Q: What does r2SCAN give for the (1 1 0) surface plane of PdPtSc₂ in Fm-3m (11.5 Å film)?
A: The E_surf is 1.29 J m⁻².

Task: estimate the LDA result for the (0 0 1) surface plane of barium hexafluorostannate in Fm-3m (13.6 Å film) (remark: doubtful: it includes the strain energy of another functional's geometry).
Answer: E_surf 0.28 J m⁻²